DFT results

Calculations on an O atom (bonded to 1 In, 1 Ga and 1 Zn; 3.14 Å from the defect) at an O vacancy holding one H (charge -1; as H on metal; the missing O was bonded to 2 In, 1 Ga and 1 Zn; nearest metals Zn at 1.9 Å, Ga at 2.0 Å, In at 2.6 Å, In at 2.8 Å and Ga at 3.2 Å) in amorphous InGaZnO4 of low density (5.53 g/cm³) with LAK on r²SCAN geometries (remark: such values missed their lab check; a learned potential made the glass; metals trap two of the electrons, and in HSE06 such forms are almost never as stable as charge +1) yield a quadrupole coupling C_Q of ¹⁷O of 5.22 MHz.